DFT results

hybrid DFT (HSE06) predicts that a neutral S vacancy in Cs2Zn3S4 (Ibam, orthorhombic) (supercell of 36 atoms) has a calculated widest gap in the density of states around EF of 2.930 eV and a calculated highest occupied to lowest unoccupied eigenvalue gap of 2.930 eV.

v2-sregTM predicts that a neutral Pd vacancy (4-fold site) in La2Pd3AgP4 (P-4m2) (40-atom cell) has a DOS near EF (about ±0.4 eV) of 0.335 states/eV per atom.